We ran r2SCAN+rVV10 on SiH2(NEt2)2 adsorbed on a free monolayer of WS2 (coverage 0.72 × 10¹⁴ cm⁻², molecular state) and found that its adsorption-induced deformation energy of the surface is 0.00 eV, its E_def(adsorbate) is 0.07 eV, its interaction energy between the distorted adsorbate and distorted surface is -0.74 eV and its nonlocal dispersion contribution to the adsorption energy is -0.60 eV.
When GeH4 adsorbed on a free monolayer of h-BN (coverage 0.74 per nm², intact) is calculated with r2SCAN+rVV10, the adsorption-induced deformation energy of the surface is 0.00 eV, the E_def(adsorbate) is 0.00 eV, the interaction energy between the distorted adsorbate and distorted surface is -0.20 eV, the nonlocal dispersion contribution to the adsorption energy is -0.12 eV, the change in zero-point energy upon adsorption is 0.02 eV and the highest harmonic vibrational frequency of the adsorbate is 2168 cm⁻¹.
We ran r2SCAN+rVV10 on HfI4/Si(111):H, with each top-layer Si bonded to a single H (coverage 0.87 × 10¹⁴ cm⁻², molecular state) and found that its adsorption-induced deformation energy of the surface is 0.00 eV, its E_def(adsorbate) is 0.00 eV, its interaction energy between the distorted adsorbate and distorted surface is -0.41 eV, its nonlocal dispersion contribution to the adsorption energy is -0.35 eV, its change in zero-point energy upon adsorption is 0.00 eV and its highest harmonic vibrational frequency of the adsorbate is 220 cm⁻¹.
We ran r2SCAN+rVV10 on CH4 on GaN(10-10) with each top-layer Ga capped by one F and each top-layer N by one H (coverage 1.01 × 10¹⁴ cm⁻², molecular state) and found that its adsorption-induced deformation energy of the surface is 0.00 eV, its E_def(adsorbate) is 0.01 eV, its interaction energy between the distorted adsorbate and distorted surface is -0.25 eV, its nonlocal dispersion contribution to the adsorption energy is -0.12 eV, its change in zero-point energy upon adsorption is 0.04 eV and its highest harmonic vibrational frequency of the adsorbate is 3142 cm⁻¹.
We ran r2SCAN+rVV10 on BCl3 adsorbed on an α-cristobalite SiO2(101) slab carrying 4.9 OCH3 per nm² (coverage 0.61 × 10¹⁴ cm⁻², molecular state) (remark: distant slab atoms move, so it may depend on the cell's size; at best metastable, as a reacted form is lower in r2SCAN+rVV10) and found that its adsorption-induced deformation energy of the surface is 0.54 eV, its E_def(adsorbate) is 1.17 eV, its interaction energy between the distorted adsorbate and distorted surface is -2.33 eV, its nonlocal dispersion contribution to the adsorption energy is -0.37 eV, its change in zero-point energy upon adsorption is 0.03 eV and its highest harmonic vibrational frequency of the adsorbate is 865 cm⁻¹.
We ran r2SCAN+rVV10 on SiMe3(NMe2) adsorbed on bare tetragonal W2N(001), of the β-Mo2N type (coverage 0.68 × 10¹⁴ cm⁻², molecular state) (remark: the surface is metastable, as it has a lower form; at best metastable, as a reacted form is lower in r2SCAN+rVV10) and found that its adsorption-induced deformation energy of the surface is 0.15 eV, its E_def(adsorbate) is 0.41 eV, its interaction energy between the distorted adsorbate and distorted surface is -2.31 eV and its nonlocal dispersion contribution to the adsorption energy is -0.79 eV.
We ran r2SCAN+rVV10 on MgCp2 adsorbed on bare θ-TaN(0001), ending in Ta (coverage 1.12 × 10¹⁴ cm⁻², molecular state) (remark: partly dissociated, with a bond stretched by over 18%; the surface is metastable, as it has a lower form; at best metastable, as a reacted form is lower in r2SCAN+rVV10) and found that its adsorption-induced deformation energy of the surface is 0.50 eV, its E_def(adsorbate) is 10.12 eV, its interaction energy between the distorted adsorbate and distorted surface is -15.66 eV and its nonlocal dispersion contribution to the adsorption energy is -1.19 eV.
When InMe3 adsorbed on hydroxylated α-Al2O3(0001), with 5.1 terminal OH and 5.1 bridging OH per nm² (coverage 0.73 per nm², intact) is calculated with r2SCAN+rVV10 (remark: partly dissociated, with a bond stretched by over 18%; a bond of the surface opens), the adsorption-induced deformation energy of the surface is 1.81 eV, the E_def(adsorbate) is 1.79 eV, the interaction energy between the distorted adsorbate and distorted surface is -4.73 eV and the nonlocal dispersion contribution to the adsorption energy is -0.43 eV.
We ran r2SCAN+rVV10 on RuO4 on clean MgO(100) (coverage 0.71 × 10¹⁴ cm⁻², molecular state) (remark: the gap nearly closes, so it's sensitive to the cell and method) and found that its adsorption-induced deformation energy of the surface is 0.09 eV, its E_def(adsorbate) is 0.25 eV, its interaction energy between the distorted adsorbate and distorted surface is -1.38 eV, its nonlocal dispersion contribution to the adsorption energy is -0.31 eV, its change in zero-point energy upon adsorption is 0.01 eV and its highest harmonic vibrational frequency of the adsorbate is 955 cm⁻¹.
When HBr adsorbed on bare GaSb(110) (coverage 0.63 per nm², intact) is calculated with r2SCAN+rVV10 (remark: at best metastable, as a reacted form is lower in r2SCAN+rVV10), the adsorption-induced deformation energy of the surface is 0.02 eV, the E_def(adsorbate) is 0.00 eV, the interaction energy between the distorted adsorbate and distorted surface is -0.37 eV, the nonlocal dispersion contribution to the adsorption energy is -0.15 eV, the change in zero-point energy upon adsorption is 0.03 eV and the highest harmonic vibrational frequency of the adsorbate is 2544 cm⁻¹.
We ran r2SCAN+rVV10 on HNMe2 adsorbed on bare Nb(110) (coverage 0.81 per nm², intact) and found that its adsorption-induced deformation energy of the surface is 0.19 eV, its E_def(adsorbate) is 0.03 eV, its interaction energy between the distorted adsorbate and distorted surface is -1.51 eV and its nonlocal dispersion contribution to the adsorption energy is -0.30 eV.
When WF6 on AlN(10-10) with each top-layer Al capped by one F and each top-layer N by one H (coverage 1.08 × 10¹⁴ cm⁻², molecular state) is calculated with r2SCAN+rVV10, the adsorption-induced deformation energy of the surface is 0.00 eV, the E_def(adsorbate) is 0.02 eV, the interaction energy between the distorted adsorbate and distorted surface is -0.50 eV and the nonlocal dispersion contribution to the adsorption energy is -0.25 eV.
We ran r2SCAN+rVV10 on adsorption structure of NH2 on bare, non-hydroxylated m-ZrO2(001) (coverage 0.93 × 10¹⁴ cm⁻², molecular state) (remark: the surface is metastable, as it has a lower form) and found that its adsorption-induced deformation energy of the surface is 0.53 eV, its E_def(adsorbate) is 0.03 eV, its interaction energy between the distorted adsorbate and distorted surface is -2.21 eV, its nonlocal dispersion contribution to the adsorption energy is -0.16 eV, its change in zero-point energy upon adsorption is 0.17 eV and its highest harmonic vibrational frequency of the adsorbate is 3557 cm⁻¹.
When N2O adsorbed on hydroxylated rutile SnO2(110), with 4.7 terminal OH and 4.7 bridging OH per nm² (coverage 0.78 per nm², intact) is calculated with r2SCAN+rVV10, the adsorption-induced deformation energy of the surface is 0.02 eV, the E_def(adsorbate) is 0.00 eV, the interaction energy between the distorted adsorbate and distorted surface is -0.31 eV, the nonlocal dispersion contribution to the adsorption energy is -0.15 eV, the change in zero-point energy upon adsorption is 0.02 eV and the highest harmonic vibrational frequency of the adsorbate is 2344 cm⁻¹.
We ran r2SCAN+rVV10 on HfCp(NMe2)3 adsorbed on hydroxylated bixbyite In2O3(111), with 3.4 bridging OH per nm² (coverage 0.56 × 10¹⁴ cm⁻², molecular state) (remark: a bond of the surface opens) and found that its adsorption-induced deformation energy of the surface is 1.03 eV, its E_def(adsorbate) is 1.74 eV, its interaction energy between the distorted adsorbate and distorted surface is -4.35 eV and its nonlocal dispersion contribution to the adsorption energy is -0.99 eV.
When octafluorocyclobutane adsorbed on amorphous HfO2 with 6.7 F per nm² (coverage 0.84 × 10¹⁴ cm⁻², molecular state) is calculated with r2SCAN+rVV10 (remark: one small patch, and a learned potential made the glass; the surface is metastable, as it has a lower form), the adsorption-induced deformation energy of the surface is 0.03 eV, the E_def(adsorbate) is 0.04 eV, the interaction energy between the distorted adsorbate and distorted surface is -0.79 eV and the nonlocal dispersion contribution to the adsorption energy is -0.44 eV.
We ran r2SCAN+rVV10 on Ta(NMe2)5 adsorbed on bare Pd(111) (coverage 0.95 × 10¹⁴ cm⁻², molecular state) (remark: partly dissociated, with a bond stretched by over 18%) and found that its adsorption-induced deformation energy of the surface is 0.34 eV, its E_def(adsorbate) is 3.38 eV, its interaction energy between the distorted adsorbate and distorted surface is -5.63 eV and its nonlocal dispersion contribution to the adsorption energy is -1.56 eV.
We ran r2SCAN+rVV10 on RuCp2 adsorbed on bare Mo(110) (coverage 0.89 per nm², intact) (remark: partly dissociated, with a bond stretched by over 18%) and found that its adsorption-induced deformation energy of the surface is 0.37 eV and its E_def(adsorbate) is 7.68 eV.
We ran r2SCAN+rVV10 on W(NtBu)2(NMe2)2 adsorbed on a free monolayer of MoS2, with one top S in 16 missing (coverage 0.72 × 10¹⁴ cm⁻², molecular state) (remark: the gap nearly closes, so it's sensitive to the cell and method) and found that its adsorption-induced deformation energy of the surface is 0.00 eV, its E_def(adsorbate) is 0.01 eV, its interaction energy between the distorted adsorbate and distorted surface is -0.88 eV and its nonlocal dispersion contribution to the adsorption energy is -0.74 eV.
When Pt(MeCp)Me3 adsorbed on fluorinated rutile TiO2(110), with 5.2 terminal F and 5.2 bridging F per nm² (coverage 0.87 per nm², intact) is calculated with r2SCAN+rVV10 (remark: the gap nearly closes, so it's sensitive to the cell and method; the surface is metastable, as it has a lower form), the adsorption-induced deformation energy of the surface is 0.17 eV, the E_def(adsorbate) is 0.08 eV, the interaction energy between the distorted adsorbate and distorted surface is -1.18 eV and the nonlocal dispersion contribution to the adsorption energy is -0.42 eV.
When CF2 on the P-dimer-terminated InP(100)-(2×2) surface with one H on each dimer (coverage 0.72 × 10¹⁴ cm⁻², molecular state) is calculated with r2SCAN+rVV10 (remark: at best metastable, as a reacted form is lower in r2SCAN+rVV10; a bond of the surface opens), the adsorption-induced deformation energy of the surface is 1.39 eV, the E_def(adsorbate) is 0.29 eV, the interaction energy between the distorted adsorbate and distorted surface is -3.26 eV, the nonlocal dispersion contribution to the adsorption energy is -0.16 eV, the change in zero-point energy upon adsorption is 0.07 eV and the highest harmonic vibrational frequency of the adsorbate is 980 cm⁻¹.
We ran r2SCAN+rVV10 on GaMe3 adsorbed on TiN(111), with a full layer of F in the places of the next N (coverage 1.08 × 10¹⁴ cm⁻², molecular state) (remark: an idealized termination) and found that its adsorption-induced deformation energy of the surface is 0.02 eV, its E_def(adsorbate) is 0.02 eV, its interaction energy between the distorted adsorbate and distorted surface is -0.52 eV and its nonlocal dispersion contribution to the adsorption energy is -0.34 eV.
We ran r2SCAN+rVV10 on iPrOH adsorbed on hydroxylated wurtzite ZnO(0001), with 5.6 bridging OH per nm² (coverage 0.92 × 10¹⁴ cm⁻², molecular state) (remark: the slab has an unscreened polarization field; at best metastable, as a reacted form is lower in r2SCAN+rVV10; a bond of the surface opens) and found that its adsorption-induced deformation energy of the surface is 0.72 eV, its E_def(adsorbate) is 0.39 eV, its interaction energy between the distorted adsorbate and distorted surface is -2.43 eV and its nonlocal dispersion contribution to the adsorption energy is -0.31 eV.
When ZrCl4 on a suspended single layer of MoSe2 (coverage 0.66 × 10¹⁴ cm⁻², molecular state) is calculated with r2SCAN+rVV10, the adsorption-induced deformation energy of the surface is 0.00 eV, the E_def(adsorbate) is 0.02 eV, the interaction energy between the distorted adsorbate and distorted surface is -0.48 eV, the nonlocal dispersion contribution to the adsorption energy is -0.35 eV, the change in zero-point energy upon adsorption is 0.01 eV and the highest harmonic vibrational frequency of the adsorbate is 419 cm⁻¹.